| Compound | Space group | System | Method | Remark | Result |
|---|---|---|---|---|---|
| bare Ge(100), with buckled dimers (p(2×2)) | - | - | HSE06//r2SCAN+rVV10 | a thin slab's edges, which may be those of its other face | valence band maximum relative to the vacuum level -5.04 eV; conduction band minimum relative to the vacuum level -4.41 eV |
| Si–Si scission by HF2⁻(aq) at Si(OH)-Si in the Si(100) cluster model (dimer backbond, H-terminated Si9 cage) | - | 3 additional explicit H₂O, etchant at 1 mol L⁻¹, associative reaction path | PBE0-D3(BJ)/SMD//B3LYP-D4 | this method missed its lab check | Gibbs energy of the product complex relative to the separated reactants (25 °C) -47.1 kJ/mol |
| gas-phase dissociative ionization e⁻ + Ru(C4H6)(CO) → Ru(CO) + 1,3-C4H6⁺ + 2 e⁻ | - | ligand: butadiene | r2SCAN-D4//ωB97X-D3(BJ) | not checked against measurements | thermochemical threshold energy at 0 K 11.30 eV |
| cubic purple plague | Fm-3m | decohesion between adjacent (111) planes, fluorite structure, cleaved between atomic layers 1.73 Å apart, both surfaces Al-terminated | r2SCAN meta-GGA | - | traction (at a rigid opening of 0.15 Å) 10.4 GPa; traction (at a rigid opening of 0.3 Å) 15.5 GPa; traction (at a rigid opening of 0.45 Å) 17.4 GPa; traction (at a rigid opening of 0.49 Å) 17.5 GPa; traction (at a rigid opening of 0.6 Å) 17.1 GPa; traction (at a rigid opening of 0.8 Å) 15.7 GPa |
| amorphous ternary oxide containing indium and zinc in a mole ratio of 1 to 1 | - | In atom (bonded to 6 O; 3.24 Å from the defect) at interstitial H (charge -1; as H on metal; nearest metals Zn at 1.6 Å, Zn at 1.8 Å, In at 2.6 Å, In at 2.8 Å and Zn at 3.2 Å) | LAK on r2SCAN geometries | such values missed their lab check, which had only other elements; a learned potential made the glass; usually not the lowest form at this charge; includes a lasting rearrangement of the glass | quadrupole coupling C_Q of ¹¹⁵In 255 MHz |
| a-InGaZnO (In:Ga:Zn = 2:2:1) | - | Zn atom (bonded to 4 O at 1.93 to 2.05 Å), pristine, quenched model 5 | r2SCAN with semicore states | such values missed their lab check; a learned potential made the glass | quadrupole coupling C_Q of ⁶⁷Zn -12.3 MHz |
| amorphous-phase Ga2O3 | - | O atom (bonded to 4 Ga at 1.84 to 2.15 Å), pristine, quenched model 1 | r2SCAN meta-GGA | such values missed their lab check; a learned potential made the glass; the sign means little, as η is near 1 | quadrupole coupling C_Q of ¹⁷O 2.64 MHz; field-gradient asymmetry η 0.98 |
| 12.5 cat.% Si-doped tetragonal ZrO2 (P42/nmc), dopants filling adjacent cation planes in turn normal to the polar-phase b axis | - | σ = 0, Zr28Si4O64 supercell | DFT-LDA | the same calculation in r2SCAN+rVV10 missed its lab check | energy relative to the antipolar Pbca phase -176.6 meV per formula unit |
| cubic osmium monosilicide | Pm-3m | - | r2SCAN + Boltzmann transport | this method missed its lab check | phonon-limited resistivity at 295 K 4.51 μΩ cm; phonon-limited resistivity at 373 K 5.79 μΩ cm; phonon-limited resistivity at 673 K 10.4 μΩ cm |
| 4H-silicon carbide | - | N–F defect pair (N_C–F_C), 4H polytype, charge +1, spin 1/2, on the hexagonal site of C and the quasi-cubic site of C, about C1 symmetry, nucleus: N with 4 Si at 1.83 to 1.94 Å, part of the defect, 3.95 Å from the atom with the most spin | HSE06 hybrid DFT | this charge is never the stable one | isotropic ¹⁴N hyperfine coupling a 0.11 MHz; axial ¹⁴N hyperfine coupling b (A∥ = a + 2b) 0.09 MHz; quadrupole coupling eQVzz/h of ¹⁴N -1.10 MHz; field-gradient asymmetry η 0.62; net spin on the atom (in its Voronoi cell) 0.002 electrons; net p spin on the atom (in its PAW sphere) 0.001 electrons |
| beta-silicon nitride | - | O–C defect pair (O_N–C_Si), charge -1, on the N site with 3 Si at 1.73 to 1.74 Å, atom: Si with 1 O at 1.63 Å and 3 N at 1.72 to 1.73 Å, 1.6 Å from the defect | r2SCAN ΔSCF | such values missed their lab check; the frozen core may make Si's shifts 10 to 20% too large | core-level Si 2p binding-energy shift (relative to the perfect crystal) -0.21 eV; initial-state part of the Si 2p shift (relative to the perfect crystal) -0.35 eV; final-state (screening) part of the Si 2p shift (relative to the perfect crystal) 0.14 eV |
| a-InGaZnO (In:Ga:Zn = 1:1:2) | - | O atom (bonded to 2 In and 2 Zn; 3.56 Å from the defect) at interstitial H (charge -1; as H on metal; nearest metals Zn at 1.7 Å, In at 1.9 Å, Ga at 2.9 Å, Zn at 3.4 Å and Zn at 3.5 Å) | LAK on r2SCAN geometries | such values missed their lab check; a learned potential made the glass; usually not the lowest form at this charge | quadrupole coupling C_Q of ¹⁷O 1.53 MHz |